{"formula": "trigonal BaPdPuO₆", "sg": "P3̄1c, #163", "xc": "r²SCAN", "electric field gradient (EFG) V_zz at barium nuclei [×10²¹ V/m²]": -14.9, "asymmetry parameter of the electric field gradient at Ba": 0.14, "absolute value of eQV_zz/h at the barium nucleus [MHz]": 84.8, "highest-frequency Ba NQR line [MHz]": 42.6, "electric field gradient (EFG) V_zz at oxygen nuclei [×10²¹ V/m²]": 11.5, "asymmetry parameter of the electric field gradient at O": 0.55}
{"formula": "tetragonal MnAuAsO", "sg": "P4/nmm, #129", "xc": "r²SCAN", "absolute value of eQV_zz/h at the arsenic nucleus [MHz]": 31.7, "highest-frequency As NQR line [MHz]": 15.9, "electric field gradient (EFG) V_zz at oxygen nuclei [×10²¹ V/m²]": -5.32, "asymmetry parameter of the electric field gradient at O": 0.00, "absolute value of eQV_zz/h at the oxygen nucleus [MHz]": 3.29, "highest-frequency O NQR line [MHz]": 0.988}
{"formula": "RbYCdCl6", "sg": "P-31c", "xc": "r²SCAN+rVV10", "DOS effective mass m_d* of the conduction band [m₀]": 1.2, "conduction band effective density of states N_c at 300 K [cm⁻³]": 3.3e+19, "energy separation between the two lowest conduction bands [eV]": 0.00, "m_h* [m₀]": 14, "hole density-of-states effective mass [m₀]": 14, "effective density of states in the valence band at 300 K [cm⁻³]": 1.4e+21}
{"formula": "C24H16Cd2N14O6", "sg": "P-1", "xc": "HSE", "calculated E_g^dir [eV]": 2.98, "calculated energy gap including spin-orbit interaction [eV]": 2.95}
{"formula": "SrAg6Al4", "sg": "P-6m2", "xc": "r²SCAN", "heat of formation [eV atom⁻¹]": -0.14}
{"formula": "rhombohedral TlSrSeCl", "sg": "R3m, #160", "xc": "HSE", "calculated band gap E_g [eV]": 3.17}
{"formula": "K2Be2F7", "sg": "C2/m", "xc": "HSE", "calculated band gap E_g [eV]": 0.00}
{"formula": "tetragonal Sr₂IrPt₃Sb₄", "sg": "P4̄m2, #115", "xc": "r²SCAN", "L*": 74, "CIELAB a*": -1, "CIE 1976 b* coordinate": 12, "CIE 1976 a,b chroma": 12}
{"formula": "Sr2Pd2Bi", "sg": "C2/c", "xc": "r²SCAN+rVV10", "absolute value of eQV_zz/h at the palladium nucleus [MHz]": 227, "highest-frequency Pd NQR line [MHz]": 65.8, "electric field gradient (EFG) V_zz at bismuth nuclei [×10²¹ V/m²]": 30.0, "asymmetry parameter of the electric field gradient at Bi": 0.32, "absolute value of eQV_zz/h at the bismuth nucleus [MHz]": 306, "highest-frequency Bi NQR line [MHz]": 50.6}
{"formula": "rhombohedral La₃Ir₈Sn", "sg": "R3m, #160", "xc": "r²SCAN", "product of resistivity and electron mean free path along the least favourable axis [×10⁻¹⁶ Ω m²]": 20.2}
{"formula": "orthorhombic Ag₂SbBS₄", "sg": "Pmn2₁, #31", "xc": "r²SCAN shifted to the HSE06 gap", "calculated E_onset − E_g [eV]": 0.21, "direct-transition absorption onset at α = 10 × 10⁴ cm⁻¹ [eV]": 2.60, "direct-transition absorption coefficient α(589 nm) [per μm]": 0.71, "ideal solar cell efficiency η (thickness L = 0.5 μm, direct absorption) [%]": 17.9}
{"formula": "monoclinic Sr₂W₃O₁₀", "sg": "C2/m, #12", "xc": "r²SCAN+U", "E(VB) − E(VB−1) in the spin channel of the valence-band maximum [eV]": 0.67}